Formula & Case & Theory & Remark & Result \\
\hline
a-InGaZnO4 at a low density of 5.53 g/cm³ & In atom (bonded to 5 O; to 6 O without the defect; 2.42 Å from the defect) at an O vacancy holding one H (charge +1; as H on metal; the missing O was bonded to 3 In and 1 Ga; nearest metals Ga at 1.9 Å, In at 2.3 Å, In at 2.4 Å, In at 2.5 Å and In at 3.0 Å) & DFT-r2SCAN & such values missed their lab check, which had only other elements; a learned potential made the glass & quadrupole coupling C_Q of ¹¹⁵In 226 MHz; field-gradient asymmetry η 0.86 \\
amorphous In-Ga-Zn oxide (In:Ga:Zn = 4:1:1) & In atom (bonded to 5 O and 1 H; to 6 O without the defect; 2.18 Å from the defect) at an O vacancy holding two H (charge 0; as two H on metals; the missing O was bonded to 3 In and 1 Ga; nearest metals In at 2.2 Å, In at 2.2 Å, In at 2.2 Å, Ga at 2.3 Å and In at 3.1 Å) & DFT-r2SCAN & such values missed their lab check, which had only other elements; a learned potential made the glass & quadrupole coupling C_Q of ¹¹⁵In 131 MHz; field-gradient asymmetry η 0.89 \\
amorphous In-Ga-Zn-O (In:Ga:Zn = 3:1:1) & In atom (bonded to 5 O; 3.88 Å from the defect) at an O vacancy (charge +2; the missing O was bonded to 2 In, 1 Ga and 1 Zn; nearest metals Zn at 2.1 Å, In at 2.5 Å, In at 2.5 Å, Ga at 2.7 Å and In at 3.5 Å) & LAK on r2SCAN geometries & such values missed their lab check, which had only other elements; a learned potential made the glass; includes a lasting rearrangement of the glass & quadrupole coupling C_Q of ¹¹⁵In 256 MHz \\
amorphous In-Ga-Zn-O (In:Ga:Zn = 1:1:2) & In atom (bonded to 5 O; 3.28 Å from the defect) at interstitial H (charge -1; as H on metal; nearest metals Zn at 1.7 Å, Ga at 1.7 Å, Zn at 2.9 Å, Zn at 3.0 Å and In at 3.3 Å) & HSE06 on r2SCAN geometries & such values missed their lab check, which had only other elements; a learned potential made the glass; usually not the lowest form at this charge; includes a lasting rearrangement of the glass & quadrupole coupling C_Q of ¹¹⁵In -99 MHz \\
amorphous In-Ga-Zn oxide (In:Ga:Zn = 3:1:2) & In atom (bonded to 5 O; 2.89 Å from the defect) at interstitial H (charge -1; as a hydroxyl; nearest metals Zn at 2.4 Å, Zn at 2.4 Å, Zn at 2.5 Å, In at 2.8 Å and In at 2.9 Å) & HSE06 on r2SCAN geometries & such values missed their lab check, which had only other elements; a learned potential made the glass; metals trap two of the electrons, and in HSE06 such forms are almost never as stable as charge +1 & quadrupole coupling C_Q of ¹¹⁵In -282 MHz \\
amorphous In-Ga-Zn-O (In:Ga:Zn = 10:1:1) & In atom (bonded to 5 O at 2.06 to 2.33 Å), pristine structure from quench run 1 & LAK on r2SCAN geometries & such values missed their lab check, which had only other elements; a learned potential made the glass; the sign means little, as η is near 1 & quadrupole coupling C_Q of ¹¹⁵In -320 MHz \\
amorphous In-Ga-O with In:Ga = 1:5 & In atom (bonded to 5 O; 3.35 Å from the defect) at interstitial H (charge -1; as H on metal; nearest metals Ga at 1.5 Å, Ga at 2.8 Å, Ga at 3.1 Å, Ga at 3.3 Å and In at 3.4 Å) & HSE06 on r2SCAN geometries & such values missed their lab check, which had only other elements; a learned potential made the glass; usually not the lowest form at this charge & quadrupole coupling C_Q of ¹¹⁵In -324 MHz \\
amorphous In-Zn-O with In:Zn = 5:1 & In atom (bonded to 7 O; to 6 O without the defect; 3.19 Å from the defect) at an O vacancy holding one H (charge -1; as H on metal; the missing O was bonded to 3 In; nearest metals In at 1.9 Å, In at 2.0 Å, In at 2.4 Å, In at 2.7 Å and Zn at 4.0 Å) & HSE06 on r2SCAN geometries & such values missed their lab check, which had only other elements; a learned potential made the glass; the structure isn't a minimum in HSE06; it may ionize in a larger cell; metals trap two of the electrons, and in HSE06 such forms are almost never as stable as charge +1 & quadrupole coupling C_Q of ¹¹⁵In 222 MHz \\
amorphous In-Zn-O with In:Zn = 2:1 & In atom (neighbours O at 2.10, 2.14, 2.18, 2.30 and 2.50 Å; H at 1.83 Å; nearest metal In at 3.17 Å; 1.83 Å from the defect) at an O vacancy holding two H (charge +2; as one H on metal and a hydroxyl; the missing O was bonded to 4 In; nearest metals In at 2.1 Å, In at 2.2 Å, In at 2.7 Å, In at 3.1 Å and In at 3.5 Å) & LAK on r2SCAN geometries & such values missed their lab check, which had only other elements; a learned potential made the glass & quadrupole coupling C_Q of ¹¹⁵In 356 MHz; field-gradient asymmetry η 0.23 \\
amorphous In-Ga-Zn-O (In:Ga:Zn = 4:2:3) & In atom (bonded to 4 O; to 5 O without the defect; 3.89 Å from the defect) at an O vacancy (charge +2; the missing O was bonded to 1 In, 1 Ga and 2 Zn; nearest metals Zn at 2.1 Å, In at 2.5 Å, Ga at 2.6 Å, Zn at 2.7 Å and Zn at 3.5 Å) & DFT-r2SCAN & such values missed their lab check, which had only other elements; a learned potential made the glass; includes a lasting rearrangement of the glass & quadrupole coupling C_Q of ¹¹⁵In 262 MHz; field-gradient asymmetry η 0.72 \\
amorphous In-Ga-Zn-O (In:Ga:Zn = 5:1:6) & In atom (bonded to 5 O; 3.98 Å from the defect) (the lower in coupling of 2 such) at an O vacancy holding two H (charge 0; as two H on metals; the missing O was bonded to 3 In; nearest metals In at 2.0 Å, In at 2.4 Å, In at 2.5 Å, In at 2.6 Å and In at 3.1 Å) & DFT-r2SCAN & such values missed their lab check, which had only other elements; a learned potential made the glass; includes a lasting rearrangement of the glass & quadrupole coupling C_Q of ¹¹⁵In -172 MHz; field-gradient asymmetry η 0.44 \\
amorphous In-Ga-Zn oxide (In:Ga:Zn = 2:1:1) & In atom (with a share of the trapped electrons; neighbours O at 2.11, 2.18, 2.26 and 2.40 Å; nearest metal In at 3.18 Å; 1.63 Å from the defect) at an O vacancy (charge 0; the missing O was bonded to 2 In and 1 Ga; nearest metals In at 1.6 Å, In at 1.8 Å, In at 2.7 Å, Ga at 2.8 Å and Ga at 3.4 Å) & HSE06 on r2SCAN geometries & such values missed their lab check, which had only other elements; a learned potential made the glass & quadrupole coupling C_Q of ¹¹⁵In -203 MHz; field-gradient asymmetry η 0.27 \\